DFT results

r2SCAN+rVV10 predicts that a-SiTe3 (remark: a learned potential made the glass) has a mean Born effective charge of silicon of 1.80 e and a mean Born effective charge of tellurium of -0.60 e.

r2SCAN+rVV10 predicts that a-Si27.9Al8.8O51.9N11.4 (remark: a learned potential made the glass) has a mean Born effective charge of aluminum of 2.71 e, a mean Born effective charge of nitrogen of -2.02 e, a mean Born effective charge of oxygen of -1.72 e and a mean Born effective charge of silicon of 3.18 e.